DFT results

compound & symmetry & system & functional & remark & isotropic hyperfine coupling constant of ⁶⁷Zn [MHz] & ⁶⁷Zn anisotropic hyperfine constant b (A∥ = a + 2b) [MHz] \\
\hline
zincblende Si$_{0.5}$Ge$_{0.5}$ & - & $\mathrm{Zn_{Si}}$, an ordered alloy, charge 0, spin 1, about C3v symmetry, nucleus: Zn with 4 Ge at 2.37 to 2.46 Å, part of the defect, 2.46 Å from the atom with the most spin & r²SCAN on HSE06 geometries & probably depends on the cell's size; rough, as it's sensitive to the k-mesh; the isotropic part lacks core polarization & -8.24 & -2.87 \\
beta-Ga2O3 & C2/m & Fe on Ga's site next to Zn on Ga's site, charge +2, spin 3, on the Ga site with 4 O at a mean 1.84 Å and the Ga site with 6 O at a mean 2.00 Å, about C1 symmetry, nucleus: Zn with 4 O at 1.89 to 2.00 Å, part of the defect, 3.3 Å from the atom with the most spin & DD-PBE0 on HSE06 geometries & the ground state is unsure; the isotropic part lacks core polarization & -1.98 & 0.33 \\
corundum (aluminum(III) oxide) & - & $\mathrm{Zn_{Al}}$–$\mathrm{C_{O}}$ center, charge 0, spin 1/2, about C1 symmetry, nucleus: Zn with 4 O at 1.93 to 2.11 Å, part of the defect, 2.46 Å from the atom with the most spin & HSE06 hybrid DFT & this charge is never the stable one; the isotropic part lacks core polarization & -0.75 & 3.50 \\
zinc monoxide & - & $\mathrm{Cu_{Zn}}$–$\mathrm{Al_{Zn}}$ center, charge +1, spin 1/2, about Cs symmetry, nucleus: Zn with 4 O at 1.97 to 1.99 Å, 3.18 Å from the atom with the most spin, mean of 2 alike & HSE06 hybrid DFT & the isotropic part lacks core polarization & -1.62 & -0.18 \\
tetragonal strontium titanium trioxide & I4/mcm, tetragonal & $\mathrm{Zn_{Ti}}$, charge -1, spin 1/2, about C1 symmetry, nucleus: Zn with 6 O at 2.04 to 2.15 Å, part of the defect, 2.15 Å from the atom with the most spin & DD-PBE0 on HSE06 geometries & this charge is never the stable one; some of the distortion may be the host's own; the isotropic part lacks core polarization & -9.49 & 3.20 \\
wurtzite AlN & P63mc & S on N's site next to Zn on Al's site, charge +1, spin 1/2, about Cs symmetry, nucleus: Zn with 3 N at 1.91 to 2.14 Å and 1 S at 2.23 Å, part of the defect, 2.14 Å from the atom with the most spin & r²SCAN on HSE06 geometries & the isotropic part lacks core polarization & -45.7 & 8.93 \\
rutile tin(IV) oxide & P4$_2$/mnm, tetragonal & $\mathrm{Zn_{Sn}}$–$\mathrm{N_{O}}$ center, charge -2, spin 1/2, about C2v symmetry, nucleus: Zn with 1 N at 2.06 Å and 5 O at 2.06 to 2.14 Å, part of the defect, 2.06 Å from the atom with the most spin & PBEsol on HSE06 geometries & the isotropic part lacks core polarization & -18.4 & -1.12 \\
indium gallium zinc oxide & P2/m, monoclinic & $\mathrm{W_{Ga}}$, Ga and Zn ordered in rows, charge +1, spin 1, about Cs symmetry, nucleus: Zn with 4 O at 1.95 to 2.03 Å, 3.24 Å from the atom with the most spin, mean of 2 alike & PBEsol on HSE06 geometries & the isotropic part lacks core polarization & 9.56 & 0.12 \\
wurtzite GaN & P63mc & Be on Ga's site next to Zn on Ga's site, charge -1, spin 1/2, about C1 symmetry, nucleus: Zn with 4 N at 1.97 to 2.30 Å, part of the defect, 2.3 Å from the atom with the most spin & r²SCAN on HSE06 geometries & the isotropic part lacks core polarization & -44.2 & 6.79 \\